Computed values

## SiH3CH3(ads) → SiH2CH3(ads) + H(ads) on Ti5Si3(0001) with mixed Si/Ti termination
optB88-vdW//rev-vdW-DF2 results
remark: not checked against measurements; the program warned about an electronic state
reaction energy relative to isolated adsorbed species, without coadsorbate interactions: -1.03 eV

## SiClN(CH3)2* decomposition to N(CH3)2* and SiCl* over the Si-terminated (210) facet of HfSi (lattice parameters ordered b < c < a)
RPBE//rev-vdW-DF2 results
remark: not checked against measurements
reaction energy relative to isolated adsorbed species, without coadsorbate interactions: 0.40 eV